First-principles data

Compound & Symmetry & Case & Theory & Remark & Result \\
\hline
gas-phase ion-pair formation e⁻ + SiHMe2 → SiMe2⁺ + H⁻ + e⁻ & - & - & r²SCAN-D4//ωB97X-D3(BJ) & not checked against measurements & thermodynamic energy threshold E$_{thr}$ at 0 K 9.85 eV \\
Cl-covered Si(001)-2×1 with rebonded SB steps & - & reaction PH3(g) + Cl* → PH2* + HCl(g) (exchange with a surface group; the two bonds swap partners) at a surface Si atom that is rebonded to a step, A = 4.73 nm² per surface cell & r²SCAN+rVV10 & the saddle covers only a later part of the step & TS distance between the P and Si atoms that become bonded 2.27 Å; TS distance between the H and Cl atoms that become bonded 1.60 Å; transition-state interatomic distance of the P–H bond broken in the reaction 1.63 Å; transition-state interatomic distance of the Si–Cl bond broken in the reaction 3.73 Å; ν$_{i}$(TS), lower bound 443 1/cm \\
rutile (001) TiO$_{2}$/GeO$_{2}$ SL & - & 1 and 1 cation planes in turn, stress-free, space group Cmmm, the ideal rutile cell's axes a ≤ b & r²SCAN+rVV10 & not checked against measurements & length of lattice vector a 4.517 Å; cell length b 4.517 Å; c-axis length 2.895 Å; volume per formula unit 29.53 Å3; largest cell-angle deviation Δθ$_{max}$ from 90° 0.3 ° \\
HfO$_{2}$($\bar{1}$11) (monoclinic, hydroxylated, 2.3 terminal OH nm⁻² + 2.3 bridging OH nm⁻²) & - & C atom (in C9H24HfN3O3; bonded to 3 H and N; one of 3 alike) of the adsorbed product of the step O-Hf(NEtMe)3* + O3 → O-Hf(NEtMe)2(NMeCHMe-OOOH)* (earlier: Hf(NEtMe)4 binds at O-H and loses NEtMe as HNEtMe), surface coverage 0.76 nm⁻² & PBEsol ΔSCF on r²SCAN+rVV10 geometries & its lab check passed, but had no case like this; the product may have lower forms & C 1s XPS binding energy referred to the vacuum level of the surface before adsorption and calibrated to a single measured peak 290.76 eV \\
gas-phase dissociative ionization e⁻ + FeCpEt(CO) → FeCp(CO) + C2H5⁺ + 2 e⁻ & - & - & ωB97M-V//ωB97X-D3(BJ) & not checked against measurements; a ground state's spin is unsure & thermodynamic energy threshold E$_{thr}$ at 0 K 9.69 eV \\
gas-phase dissociation InMe(vinyl)⁺ → InMe⁺ + C2H3 & - & - & ωB97M-V//ωB97X-D3(BJ) & not checked against measurements & dissociation energy (T = 0 K) 2.97 eV \\
gaseous PtF5⁻ & - & anion of: platinum pentafluoride & ωB97M-V//ωB97X-D3(BJ) & - & spin multiplicity of the ground state 1 \\
gas-phase reaction [AlH2(NEtMe)]2 → 2 AlH2(NEtMe) & - & - & a collision-limit estimate on CCSD(T)//PBE0-D3(BJ) & not checked against measurements & maximum possible log10 k∞ at 200 °C, k∞ in s⁻¹ -4.6; maximum possible log10 k∞ at 300 °C, k∞ in s⁻¹ -0.1; maximum possible log10 k∞ at 400 °C, k∞ in s⁻¹ 3.0 \\
Cu_N in free-standing monolayer h-BN & - & - & HSE06 & a lower bound, as the guest's own compounds aren't counted; not checked against measurements & formation energy in charge state 0, B-rich conditions, with Cu in equilibrium with fcc Cu 6.11 eV; formation energy in charge state 0, N-rich conditions, with Cu in equilibrium with fcc Cu 8.78 eV \\
LaRhAs & I41md & r2SCAN structure & r²SCAN + SOC + Boltzmann transport with a constant mean free path & the same calculation in r2SCAN missed its lab check & apparent Hall density at T = 295 K based on the magnitude of the average R$_{H}$ 2.05 ×10²² cm⁻³; Hall mobility per nm of mean free path at 295 K 1.39 cm2/V·s \\
an isolated pair of neutral K and Tl atoms & - & lowest electronic state found, relative to the separate atoms & scalar-relativistic PBE0 & not checked against measurements; lacks spin-orbit coupling, which matters here & interaction energy ΔE$_{int}$ at 2.8 Å -0.013 eV; interaction energy ΔE$_{int}$ at 3 Å -0.307 eV \\
yttrium-doped HfO$_{2}$ in the polar Pca2_1 phase, Y on 12.5% of cation sites with compensating V_O on 3.12% of O sites & - & single-domain (111) epitaxial film at +2% in-plane biaxial strain, single Hf$_{28}$Y$_{4}$O$_{62}$ SQS, 1 ∥ long axis, 3 ∥ polarization defined relative to the fluorite phase & r²SCAN+rVV10 & - & clamped-ion elastic constant C33 421 GPa \\
gaseous SiH2(OEt)2⁺ & - & doublet, cation of: diethoxysilane & ωB97X-D3(BJ) & - & lowest Hirshfeld spin population on one ethoxo ligand 0.00; highest Hirshfeld spin population on one ethoxo ligand 0.90 \\
CHCHO(ads) → CHCO(ads) + H(ads) on the W(110) surface & - & - & rev-vdW-DF2 & not checked against measurements & surface reaction energy ΔE, each adsorbate in its own cell -0.58 eV \\
amorphous SiO$_{2}$ surface at a coverage of 4.1 OH per nm² & - & N atom (in NH2; bonded to 2 H, and to O of the surface; accepting an H bond from O) of reacted NH (turned into NH2 (with H from the slab, on O)), surface coverage 0.69 nm⁻² & r²SCAN ΔSCF on r²SCAN+rVV10 geometries & its lab check passed, but had no case like this; one small patch, and a learned potential made the glass; the surface is metastable, as it has a lower form; other products may be lower & N 1s XPS binding energy referred to the vacuum level of the surface before adsorption and calibrated to a single measured peak 407.05 eV \\
bare Ru(0001) slab & - & Cl atom (in ClSi; bonded to Si) of reacted SiCl2 (split into ClSi (on Ru) and Cl (on Ru)), surface coverage 0.99 nm⁻² & r²SCAN ΔSCF on r²SCAN+rVV10 geometries & its lab check passed, but had no case like this; other products may be lower & Cl 2p3/2 binding energy (referenced to the Fermi level, calibrated to one measured line) 198.85 eV \\